At the PBEsol level, RbKMg2F6 (space group P4/mmm) (-2.4% biaxial strain in the (001) plane) shows an E_strained − E_unstrained of 8.561 meV atom⁻¹ and an average in-plane stress (tensile positive) of -4.150 GPa. At the PET-OMat-S (machine-learned potential) level, SrNb2O6 (strontium metaniobate) (space group P4/mmm) ((001) biaxial strain, ε = +1.5%) shows an E_strained − E_unstrained of 7.347 meV atom⁻¹ and an average in-plane stress (tensile positive) of 5.311 GPa. At the MACE-MPA-0 (machine-learned potential) level, Cu4Nb5Si4 (space group I4/m) (+1% biaxial strain in (001), no Poisson relaxation) shows an E_strained − E_unstrained of 3.455 meV atom⁻¹ and an average in-plane stress (tensile positive) of 3.743 GPa. According to MACE-MPA-0 (machine-learned potential), LaRhGe3 (space group I4mm) (+2.4% biaxial strain in the (110) plane, other dimensions held) has an E_strained − E_unstrained of 15.88 meV atom⁻¹ and an average in-plane stress (tensile positive) of 4.931 GPa.